First-principles data

the gas-phase reaction Zn(C2H5)I → Zn(C2H5) + I was studied in PBE0-D3(BJ) (remark: not checked against measurements), where its reaction enthalpy at 298 K equals 327.3 kJ mol⁻¹ and its entropy of reaction at 298 K and 1 bar equals 131 J/(mol K).
Within DLPNO-CCSD(T)/CBS//B3LYP-D4 plus ωB97M-V/SMD solvation, Al–O bond scission in Al(OH)2(H2O)-OAl(OH)2(H2O), a molecular model of Al2O3, via acidic hydrolysis with H3O⁺ in water (extra explicit H2O: 3, etchant: 1 mol/L, reaction type: hydrolysis) (remark: this method missed its lab check; the change with temperature is unreliable; the metal has fewer neighbors than in many solids, so may react far more easily than its film; the metal may hold too few waters; ωB97M-V's barriers on metals are below measured ones; forms with a further bridge, which can be much lower, were left out) is found to have a per-bond log10 TST rate (rate in s⁻¹) for 1 M etchant at T = 80 °C of 3.9 and a per-bond log10 TST rate (rate in s⁻¹) for 1 M etchant at T = 160 °C of 5.2.
Within HSE06 ΔSCF on r2SCAN geometries, a defect pair of Al at the Si position and an O-site vacancy (Al_Si–V_O) in sinoite (Si2N2O) (charge -1, atom: Al with 3 N at 1.85 to 1.87 Å, part of the defect) (remark: such values missed their lab check, which had only other elements) is found to have an Al 2p binding energy minus that of aluminum substituting for silicon in charge state -1 of 0.15 eV.
gaseous TiFCl (name: chlorofluorotitanium) was studied in ωB97M-V//ωB97X-D3(BJ), where its ground state multiplicity M equals 3.
Within CCSD(T)//ωB97X-D3(BJ), the Si(SiH3)2⁻ + H dissociation channel of electron attachment to an isolated SiH(SiH3)2 molecule (remark: not checked against measurements) is found to have an Eth (thermochemical, 0 K) of 1.03 eV.
an isolated K⁰–Zr⁰ atom pair (lowest state found, E(AB) − E(A) − E(B)) was studied in scalar-relativistic MP2 (remark: not checked against measurements), where its interatomic potential energy U(r) at r = 0.9 Å equals 204.6 eV, its interatomic potential energy U(r) at r = 1 Å equals 133.9 eV, its interatomic potential energy U(r) at r = 1.1 Å equals 90.25 eV, its interatomic potential energy U(r) at r = 1.2 Å equals 61.54 eV, its interatomic potential energy U(r) at r = 1.3 Å equals 42.42 eV and its interatomic potential energy U(r) at r = 1.4 Å equals 29.51 eV.
An O atom (bonded to 2 In and 1 Ga; 3.82 Å from the defect) at interstitial H (charge +1; as a hydroxyl; nearest metals Zn at 2.4 Å, In at 2.5 Å, Zn at 2.8 Å, Zn at 2.9 Å and Ga at 3.2 Å) in low-density non-crystalline InGaZnO4 (mass density 4.75 g/cm³) was studied in HSE06 on r2SCAN geometries (remark: such values missed their lab check; a learned potential made the glass; includes a lasting rearrangement of the glass), where its ¹⁷O quadrupolar coupling constant C_Q equals 5.74 MHz.
Within DD-r2SCAN + one-dimensional multiphonon theory with HSE06 coupling, technetium replacing gallium in β-Ga₂O₃ (Ga site in a shell of 6 O, mean radius 2.00 Å, charge states +1 and 0 with net moments of 3 μB and 2 μB respectively) (remark: other routes probably dominate; such values missed their lab check badly, and real capture can be far faster) is found to have a σn(T = 300 K) for direct multiphonon capture of an electron at a defect of charge +1 of 7.6e-16 cm².
An F atom (bonded to P; accepting 2 H bonds from O; one of 4 alike) of intact adsorbed PF5 on hydroxylated (0001) surface of α-Al2O3 with a bridging OH density of 15.3 nm⁻² (adsorption density 0.73 nm⁻²) was studied in r2SCAN ΔSCF on r2SCAN+rVV10 geometries (remark: not checked against measurements; at best metastable, as a reacted form is lower; a bond of the surface opens), where its F 1s binding energy shift vs. P-bonded F in gaseous PF5 (F–P bond length 1.54 Å) equals -4.39 eV, its initial-state part of the F 1s shift (relative to F bonded to P in gaseous PF5, 1.54 Å from its heavy neighbour) equals -2.98 eV and its final-state (screening) part of the F 1s shift (relative to F bonded to P in gaseous PF5, 1.54 Å from its heavy neighbour) equals -1.41 eV.
Within r²SCAN, the Ir vacancy on fcc Ir(100) (ideal cut) (remark: not checked against measurements) is found to have a Vineyard pre-exponential factor of 58 THz and a magnitude of the transition-state imaginary frequency ν‡ of 0.8 THz.
the reactant complex of the gas-phase protolysis SiCl4 + N2H4 → SiCl3NHNH2 + HCl (singlet) was studied in ωB97X-D3(BJ), where its entropy difference ΔS vs. free reactants (298 K, 1 bar) equals -158.8 J/(mol K) and its Hirshfeld charge of the first reactant fragment equals -0.27 e.
the gas-phase dissociative ionization e⁻ + HfBr(NMe2) → HfBr⁺ + NMe2 + 2 e⁻ was studied in r2SCAN-D4//ωB97X-D3(BJ) (remark: not checked against measurements; the spin-orbit correction may lower a closed shell slightly too much), where its Eth (thermochemical, 0 K) equals 10.85 eV.
the reaction HCl* → Cl* + H* on Ni/Si-terminated NiSi(111) precovered with 3.5 Cl per nm² (slab area 1.16 × 10⁻¹⁴ cm² per cell) was studied in optB88-vdW//rev-vdW-DF2 (remark: the same calculation in rev-vdW-DF2 missed its lab check on clean surfaces' barriers), where its energy barrier for the surface reaction from the adsorbed initial state equals 0.36 eV, its apparent activation barrier, referenced to the gas-phase reactant equals 0.04 eV and its difference in gas-referenced transition-state energy between the covered and clean surfaces (covered − clean) equals 0.25 eV.
Within HSE06, H at an interstitial site in amorphous In-Zn oxide (In:Zn = 1:2 at. ratio) (mean of the values at the individual sites) (remark: a learned potential made the glass; not checked against measurements; only 5 of 28 sites gave a value; in r2SCAN it would probably ionise first at some sites; a larger cell would probably lower r2SCAN's barrier at most sites) is found to have a lowest single-hop barrier from metal-bound H to hydroxyl, charge state -1 of 1.05 eV.
the Σ11 (554)/(-1-18)[1-10] asymmetric tilt grain boundary in bcc Nb was studied in r²SCAN (remark: not checked against measurements), where its work of separation of the interface equals 3.82 J m⁻².
Within r²SCAN, Al4Ca in I4/mmm (remark: not checked against measurements) is found to have a spin-summed Fermi surface area of 15.9 Å⁻², an average Fermi velocity of 8.51 ×10⁵ m/s and a N(EF) of 0.275 states/(eV atom).